Calculated properties

Compound  System  Method  Remark  Net spin on the atom (in its Voronoi cell) [electrons]  Net s spin on the atom (in its PAW sphere) [electrons]  Net p spin on the atom (in its PAW sphere) [electrons]
m-HfO$_{2}$  complex formed by F replacing O and S replacing O (FO–SO), charge 0, spin 1/2, on the O site with 3 Hf at a mean 2.08 Å and the O site with 3 Hf at a mean 2.08 Å, about C1 symmetry, nucleus: F with 3 Hf at 2.14 to 2.30 Å, part of the defect, 2.3 Å from the atom with the most spin  hybrid DFT (HSE06)  this charge is never the stable one  0.048  0.001  0.004